HSE06 on r²SCAN+rVV10 geometries run on GaN in the zinc blende structure with beryllium occupying 2.08% of the cation sites and oxygen 2.08% of the anion sites, zero external stress, random alloy modelled by one Ga47BeN47O SQS (remark: not checked against measurements) finished: energy relative to the wurtzite phase = 18.7 meV per formula unit
transition-state theory on rev-vdW-DF2//r²SCAN+rVV10 run on clean TiN (100) facet, reaction MoCl5 → MoCl5* (between the inhibitors) at a full inhibitor layer of methanethiol (bound by MeSH → CH3S* + ½ H2; 6.2 per nm²), 1.78 nm² supercell, gas pressure 10 Pa (remark: not checked against measurements; from a constrained structure, not a true saddle; its electronic state is in doubt; the adsorbed precursor is ionized, so this holds only at about one per cell; the top may be a constrained point on the way into the layer; with estimated vibrations) finished: log10 of the rate constant of the reaction from the adsorbed state in s⁻¹ (400 °C) = 9.1
ωB97X-D3(BJ) run on gaseous SiH3(NEtMe), name: (ethylmethylamino)silane finished: Si-H distance (center to ligand) = 1.496 Å, Si-N distance = 1.716 Å, smallest H-Si-H angle = 107 degrees, largest H-Si-H angle = 111 degrees, smallest H-Si-N angle = 108 degrees, largest H-Si-N angle = 115 degrees
optB88-vdW//rev-vdW-DF2 run on reaction RuCp2* + H* → Ru(Cp)* + CpH* on Ru(0001) (remark: this method puts whole depositions too far uphill) finished: reaction energy (each species adsorbed separately) = -1.69 eV
r²SCAN run on In-Ga-Zn oxide (amorphous, 1:3:2 metal atomic ratio), O atom (bonded to 3 Ga at 1.87 to 1.96 Å), pristine structure from quench run 7 (remark: such values missed their lab check; a learned potential made the glass) finished: quadrupole coupling C_Q of ¹⁷O = 4.78 MHz, field-gradient asymmetry η = 0.59
r²SCAN+rVV10 run on Pca2_1 HfO2 (110) slab in vacuum (7 cation layers), polar c axis, bare surfaces (remark: not checked against measurements) finished: effective coordination number in cation layer 1 (counted from the face with the higher vacuum level) = 4.5, effective coordination number in cation layer 2 (counted from the face with the higher vacuum level) = 6.7, effective coordination number in cation layer 3 (counted from the face with the higher vacuum level) = 6.7, effective coordination number in cation layer 4 (counted from the face with the higher vacuum level) = 6.8, effective coordination number in cation layer 5 (counted from the face with the higher vacuum level) = 6.9, effective coordination number in cation layer 6 (counted from the face with the higher vacuum level) = 6.7
LAK on r²SCAN geometries run on In-Ga-Zn oxide (amorphous, 5:1:3 metal atomic ratio), Zn atom (neighbours O at 1.92, 1.93 and 1.94 Å; nearest metal Zn at 2.89 Å; 2.0 Å from the defect) at an O vacancy (charge +1; the missing O was bonded to 2 In and 2 Zn; nearest metals Zn at 2.0 Å, Zn at 2.0 Å, In at 2.5 Å, In at 2.7 Å and Zn at 2.8 Å) (remark: a learned potential made the glass; it may ionize in a larger cell; this form is never the stable one in HSE06) finished: net s spin on the atom (in its PAW sphere) = 0.017 electrons, net p spin on the atom (in its PAW sphere) = 0.025 electrons, net d spin on the atom (in its PAW sphere) = 0.015 electrons
HSE06-D3(BJ)//r²SCAN+rVV10 run on amorphous Si3N4 with 4.3 NH2 and 4.3 NH per nm², MoO2Cl2 adsorbed on a full inhibitor layer of HCOOH (bound by HCOOH + NH2* → CHO2* + NH3; 4.3 per nm²), less one molecule per cell,, 1.16 nm² cell (remark: not checked against measurements; one patch of a glass that a learned potential made; the slab has a lower form) finished: molecular adsorption energy (negative if bound) = -1.25 eV
HSE06 (partly with r²SCAN force constants) + T-matrix and Boltzmann transport run on 4H-SiC in P63mc, Sn on C's site, 4H polytype, hexagonal (h) C site, neutral, averaged over directions (remark: the same calculation in r2SCAN missed its lab check; rough, as it's largely extrapolated to long waves; from a small supercell, whose images affect the defect strongly) finished: lattice thermal conductivity at 300 K (1e21 defects/cm³) = 47.9 W/(m K)
scalar-relativistic CCSD(T) run on Ge–Cs pair (neutral atoms, isolated), lowest state found, E(AB) − E(A) − E(B) (remark: not checked against measurements) finished: interaction energy (0.7 Å apart) = 848.5 eV, interaction energy (0.8 Å apart) = 515.6 eV, interaction energy (0.9 Å apart) = 319.0 eV, interaction energy (1 Å apart) = 205.0 eV, interaction energy (1.1 Å apart) = 136.8 eV, interaction energy (1.2 Å apart) = 93.57 eV
rev-vdW-DF2 run on the reaction hfac* + N2H4* → Hhfac* + NH2NH* on Cu(111), Hhfac: hexafluoroacetylacetone (enol), hfac: hexafluoroacetylacetonate finished: N-H distance in the transition state (breaking bond) = 1.67 Å, O-H distance in the transition state (forming bond) = 1.05 Å, magnitude of the transition state's imaginary frequency (rigid slab) = 223 cm-1, net Bader charge on the adsorbate in the transition state = -0.53 e, zero-point correction to the forward barrier = -0.05 eV
scalar-relativistic CCSD(T) run on an isolated pair of neutral Ag and Re atoms, lowest electronic state found, relative to the separate atoms (remark: not checked against measurements; lacks spin-orbit coupling, which matters here) finished: interaction energy (1.8 Å apart) = 8.277 eV, interaction energy (2 Å apart) = 2.913 eV, interaction energy (2.2 Å apart) = 0.552 eV, interaction energy (2.4 Å apart) = -0.427 eV
DD-RSH-CAM run on HfZrO4 in P21, monoclinic, tantalum dopant on a zirconium site, ordered alloy (remark: this method missed its lab check on levels) finished: emission width at 300 K (hole capture at charge 0) = 0.69 eV
PBE0-D3(BJ)//ωB97X-D3(BJ) run on gas-phase reaction CH3C(O)OH + Si(NH2)(OSiH3)3 → NH3 + Si(OSiH3)3(OC(O)(CH3)), second reactant: a molecular model of an amino group on oxide; surface modeled: silicon oxynitride (remark: not checked against measurements) finished: activation enthalpy at 298 K (from separated reactants, singlet path) = -21.6 kJ/mol
r²SCAN run on N at the asymmetric 82° grain boundary (-1 3 -2)/(-1 0 1) in C54 TiSi2, lowest arrangement found, 4.97 solute atoms per nm², with a the shortest axis and c the longest (remark: not checked against measurements; the solute changed the boundary's structure; a lower structure may exist) finished: segregation energy from its most stable site in bulk TiSi2 (negative if bound) (mean per solute atom) = -1.47 eV
r²SCAN-D4//ωB97X-D3(BJ) run on gas-phase dissociative electron attachment e⁻ + MoO2MeCl → MoO2Me⁻ + Cl (remark: not checked against measurements; a ground state's spin is unsure) finished: thermochemical threshold energy at 0 K = 2.91 eV